Computed values

At the r²SCAN level, MgCuZn(0 1 1) (#74) shows a surface energy of 1.41 J/m2. According to r2SCAN+U, Y7AlCr8Te8O48(10-11) (#2) (remark: may be polar) has a surface energy of 1.24 J/m2. At the r²SCAN level, the (101) surface of LaPt2Zn9 (I41/amd) shows a surface energy of 1.28 J/m2. At the r²SCAN level, YMnAl(0 1 1) (#74) shows a surface energy of 1.42 J/m2. At the r²SCAN level, TmNi3Zn9(0 1 1) (#12) (spin-paired calculation) shows a surface energy of 1.43 J/m2. According to r²SCAN, Mg17Zn9NiO27(01-12) (#160) has a surface energy of 0.99 J/m2. At the r2SCAN+rVV10 level, C5H7ON3S·3H2O(1 0 0) (#2) shows a surface energy of 0.19 J/m2. According to r²SCAN, La5Pb3C(10-11) (#193) has a surface energy of 0.80 J/m2. At the r²SCAN level, inverse perovskite Sc3AlN(3 1 0) shows a surface energy of 1.85 J/m2. At the r²SCAN level, BaSi2(4 2 1) (#212) (remark: may be polar) shows a surface energy of 0.78 J/m2. According to r2SCAN+rVV10, HfTiC2(10-14) (#166) has a surface energy of 2.06 J/m2. At the r²SCAN level, the (150) surface of Sc2ZnN (Cmcm) shows a surface energy of 1.29 J/m2. According to r2SCAN+rVV10, NbSe3(1 0 2) (#11) has a surface energy of 0.25 J/m2. According to r²SCAN, Fe2Rh(1 3 1) (#63) has a surface energy of 2.34 J/m2. At the r²SCAN level, Ba15Cu32GeO32(1 0 1) (#119) (remark: perhaps lowered by a distortion) shows a surface energy of 0.90 J/m2. At the r²SCAN level, the (10-12) surface of Nb2Be3Al (P63/mmc) shows a surface energy of 2.65 J/m2. At the r²SCAN level, LaIr2O6(0001) (#162) (remark: may be polar) shows a surface energy of 1.09 J/m2. According to r²SCAN, the (0001) surface of Mn2Fe4GeSi (R-3m) has a surface energy of 1.94 J/m2. At the r²SCAN level, Ag16Ta15TcO48(1 0 -1) (#1) shows a surface energy of 1.19 J/m2. According to r²SCAN, WMoC2(10-10) (#187) has a surface energy of 3.72 J/m2. According to r2SCAN+rVV10, the (01-15) surface of Pb3Te4 (R-3m) has a surface energy of 0.27 J/m2. According to r²SCAN, Mn4Fe3Al(0 0 1) (#99) has a surface energy of 1.61 J/m2. According to r²SCAN, FeNi4Pt4(4 1 1) (#139) has a surface energy of 2.08 J/m2. According to r2SCAN+rVV10, Ca4As2S(3 1 0) (#227) has a surface energy of 0.76 J/m2.